Within MACE-MPA-0 (machine-learned potential), Hg6 Sc1 Zr1 (P6̄m2) is found to have a formation energy of -0.13 eV atom⁻¹.

Within PBEsol, a neutral Ti-on-Zr antisite in HfZrTiN3 (P3m1) (under +1.5% of biaxial strain in the (0001) plane, 24-atom cell) is found to have a mean radial displacement of the defect's first coordination shell (positive outward) of -0.050 Å and a largest host-atom relaxation distance of 0.064 Å.

Within PBE0@PBE, an O1 S1 Sr2(112̄0) slab (R3̄m) (5.9 Å film) is found to have a calculated electronic band gap of 3.35 eV.

Within PBE, Mg on the In site (MgIn) in a sheet of Ga1 In1 S1 Se1 (1 in 9) (remark: doubtful) is found to have an E_vac − E_CBM of 5.70 eV.

Within PBEsol, a Heusler LiPd₂Ga(110) slab (8.4 Å film) is found to have a calculated electronic band gap of 0.00 eV.

Within r2SCAN, the (11-20) surface of B2NP (P3m1) (8.6 Å film) is found to have an E_vac − E_CBM of 3.75 eV.

WMo3 (C2/m) was studied in MACE-MPA-0 (machine-learned potential), where its bulk elastic modulus equals 325 GPa.

ordered Zr₀.₅Ti₀.₅N (Pmmn) was studied in r2SCAN, where its calculated electronic band gap equals 0.00 eV.

C1 N3 Zr4 (Pm3̄m) was studied in PBEsol, where its formation energy equals -1.74 eV atom⁻¹.

The (001) surface of HfTiO4 (P2/c) (10.1 Å film) was studied in PBEsol, where its E_vac − E_CBM equals 3.85 eV.

Within PBEsol, P on the O site (PO) (site 1 of 4) in ordered Sn₀.₅Si₀.₅O₂ (P2₁) (1 in 16) is found to have a substitutional energy of 4.84 eV.

The (010) surface of CdHgZnS3 (Imm2) (7.9 Å film) was studied in PBE0@PBE, where its valence band maximum below the vacuum level equals 6.74 eV.

As on the Bi site (AsBi) (site 1 of 2) in Bi2 Sb2 Se1 Te5 (Cm) (1 in 6) was studied in PBE+D3(BJ), where its cell length a equals 7.392 Å, its b lattice parameter equals 4.266 Å, its c lattice constant equals 19.88 Å, its avg. dopant–NN distance (6 neighbors) equals 2.983 Å and its volumetric strain based on volume per atom equals -1.482 %.

an O1 P2 Si2(010) slab (Cmc2₁) (6.4 Å film) was studied in LDA, where its E_vac − E_CBM equals 4.40 eV.

Cd4 Mg1 O6 Zn1 (C2) was studied in PBEsol, where its density equals 6.000 g/cm^3, its nearest-neighbor distance averaged over all atoms equals 2.046 Å, its cell length a equals 10.96 Å, its b lattice parameter equals 4.938 Å, its c lattice constant equals 6.842 Å and its interaxial angle β in the conventional cell equals 108.2 deg.

La3BiSc2Al2O12 (P-4) was studied in PBEsol, where its density equals 6.754 g/cm^3, its nearest-neighbor distance averaged over all atoms equals 2.026 Å, its cell length a equals 5.488 Å, its c lattice constant equals 7.850 Å, its mean interatomic distance between lanthanum and its 8 nearest neighbouring atoms equals 2.606 Å and its mean interatomic distance between bismuth and its 8 nearest neighbouring atoms equals 2.602 Å.